Compound; Symmetry; Functional; Result
In3Ga3S3Te2Se; P31m; PBEsol+D3(BJ); "modulus of rigidity (Hill average) 19.13 GPa; Hill-averaged Young's modulus 48.52 GPa; Γ-point frequency of the computational cell's topmost phonon branch 283.7 1/cm; alloy formation enthalpy from the P3m1 parent compounds InGaSSe and InGaSTe 0.205 meV per atom; VRH Poisson's ratio 0.268"
Ga3Al2P4Sb; R3m; GGA-PBEsol; "modulus of rigidity (Hill average) 41.12 GPa; Hill-averaged Young's modulus 104.3 GPa; stiffness matrix element C11 133.8 GPa; stiffness matrix element C12 47.71 GPa; stiffness matrix element C13 39.53 GPa; stiffness matrix element C33 152.6 GPa"